Calculated properties

heavily doped InAs (F-43m) with 3.12% substitution of In by Ti ([Ti] = 5.6×10²⁰ cm⁻³), periodic array of neutral dopants, undoped r2SCAN+rVV10 lattice, site symmetry -42m, no SOC by LAK on r2SCAN geometries (remark: not checked against measurements; another form is close in energy, and other methods may prefer it) → mean energy of the minority-spin Ti d level in the conduction band (above the valence band edge) 2.11 eV, bottom of the minority-spin Ti d level in the conduction band (above the valence band edge) 1.70 eV, top of the minority-spin Ti d level in the conduction band (above the valence band edge) 2.81 eV, filling of the minority-spin Ti d level in the conduction band 0.0 %, share on Ti of the minority-spin Ti d level in the conduction band 48 %